{"formula": "clean diamond(001)-2×1 slab", "case": "neutral Sn atom on C's site, 1.01 nm² cell", "xc": "RPBE//r2SCAN+rVV10", "remark": "r2SCAN+rVV10 missed its lab check; includes a rearrangement of the surface; its electronic state is in doubt", "E_seg(9→3), inter-row site, negative = favourable [eV]": -4.18, "energy change on moving the atom from the ninth to the third layer, beneath a dimer row [eV]": -3.11, "E(layer 4, between dimer rows) − E(layer 9) [eV]": -3.08, "energy of the atom in the fourth layer under a dimer row relative to the ninth layer [eV]": 1.95, "energy change on moving the atom from the ninth to the sixth layer [eV]": -0.20}
{"formula": "zircon (ZrSiO₄)", "case": "Ni(Si)", "xc": "r2SCAN with HSE06 band edges", "remark": "this method missed its lab check on levels", "zero-phonon line energy E_ZPL for capture of a hole by the defect with charge -2 [eV]": 3.68, "d_FC (hole capture, initial charge state -2) [eV]": 0.91, "mean energy of the phonons coupled to hole capture by a centre of charge -2 [meV]": 81, "lower-bound Huang-Rhys factor for capture of a hole by the defect with charge -2": 11.2, "classical barrier height E_b for nonradiative h⁺ capture at q = -2 [eV]": 2.12, "emission FWHM at 300 K for hole capture in charge state -2 [eV]": 0.67}